First-principles data

According to PBE0-D3(BJ)/SMD//B3LYP-D4, the wet chemical oxidation of the Ge-Si bond in SiGe (cluster model Ge(SiH$_{3}$)(OH)$_{2}$-SiH$_{3}$) by aqueous H$_{2}$O$_{2}$ (3 further explicit waters, etchant at 1 mol/L, multistep oxidation) (remark: this method missed its lab check; ωB97M-V's barriers for Ge and SiGe are far above those from measured etch rates) has an activation free energy at 25 °C (largest rise from the reactants or any earlier minimum) of 79.8 kJ mol⁻¹ and a log10 of the per-bond transition state theory rate in s⁻¹ at 25 °C in 1 M etchant of -1.2. According to LC-ωPBE-D3(BJ)/SMD//B3LYP-D4, In–O bond cleavage in In(OH)$_{2}$(H$_{2}$O)-OIn(OH)$_{2}$(H$_{2}$O) (a cluster model of In$_{2}$O$_{3}$) by H$_{2}$SO$_{4}$ in aqueous solution (3 further explicit waters, etchant at 1 mol/L, its parts already together, a path on which the metal first binds the new group) (remark: this method missed its lab check; the metal has fewer neighbors than in many solids, so may react far more easily than its film; the metal may hold too few waters; ωB97M-V's barriers on metals are below measured ones; forms with a further bridge, which can be much lower, were left out) has an activation free energy at 25 °C (largest rise from the reactants or any earlier minimum) of 55.3 kJ mol⁻¹ and a log10 of the Eyring rate constant per bond (s⁻¹) at 25 °C and 1 M preassociated etchant of 3.1.